DFT results

| formula | space group | case | theory | remark | surface energy [J/m²] |
|---|---|---|---|---|---|
| YBi(BO3)2 | R-3 | (10-14) surface | r²SCAN | perhaps lowered by a distortion | 0.57 |
| (011)-oriented FeMnP<sub>2</sub> surface | Pmc2<sub>1</sub> | - | r²SCAN | - | 1.33 |
| PtAg2 | P-3m1 | (01-11) surface | r²SCAN | - | 1.14 |
| (001)-oriented Pd<sub>2</sub>La<sub>3</sub>Ge<sub>2</sub> surface | Immm | - | r²SCAN | - | 0.60 |
| In7Te | Fm-3m | (331) surface | r2SCAN+rVV10 | - | 0.41 |
| (101)-oriented CaRb<sub>2</sub>Cl<sub>4</sub> surface | I4/mmm | - | r2SCAN+rVV10 | - | 0.29 |
| (10-10)-oriented Mn<sub>3</sub>N surface | P6<sub>3</sub>22 | - | r²SCAN | - | 1.48 |
| (111)-oriented Ir<sub>3</sub>Ba<sub>2</sub>O<sub>8</sub> surface | C2/m | - | r²SCAN | - | 0.87 |
| (011)-oriented ordered Sr<sub>0.5</sub>Ca<sub>0.5</sub>Al<sub>2</sub>O<sub>4</sub> surface | Imm2 | - | r²SCAN | - | 1.49 |
| (001)-oriented Ta<sub>3</sub>O<sub>8</sub> surface | Pmma | - | r²SCAN | - | 0.69 |
| (101)-oriented BeY<sub>2</sub>CaO<sub>5</sub> surface | Pnma | - | r²SCAN | - | 1.35 |
| (01-13)-oriented Sr<sub>2</sub>CN<sub>2</sub>F<sub>2</sub> surface | P-3m1 | - | r2SCAN+rVV10 | - | 0.66 |
| (02-21)-oriented AlFe<sub>3</sub>Ho<sub>2</sub> surface | R-3m | - | r²SCAN | - | 1.59 |
| (100)-oriented AlCo<sub>4</sub>Fe<sub>3</sub> surface | P4/mmm | - | r²SCAN | - | 2.65 |
| (10-14)-oriented BaAl<sub>2</sub>O<sub>7</sub>B<sub>2</sub> surface | R32 | - | r²SCAN | - | 0.84 |
| (100)-oriented orthorhombic calcium titanate surface | Pnma | - | r²SCAN | - | 1.15 |
| (110)-oriented zinc-blende gallium antimonide surface | F-43m | - | r2SCAN+rVV10 | - | 0.69 |
| (20-21)-oriented Fe<sub>2</sub>W Laves phase surface | - | - | r²SCAN | - | 2.97 |
| ZrFe5Si3 | P21/m | (101) surface | r²SCAN | - | 2.21 |
| (01-11)-oriented GaCaGeH surface | P3m1 | - | r²SCAN | may be polar | 0.98 |
| (110)-oriented Co<sub>4</sub>MnGe<sub>6</sub> surface | I-42m | - | r²SCAN | - | 1.32 |
| (331)-oriented zinc-blende cadmium selenide surface | F-43m | - | r²SCAN | may be polar | 0.53 |
| Mg2Ni2H5 | P4/mmm | (103) surface, no spin | r²SCAN | - | 0.78 |
| (100)-oriented NiK<sub>2</sub>H<sub>5</sub> surface | P4/mmm | non-spin-polarized | r²SCAN | - | 0.28 |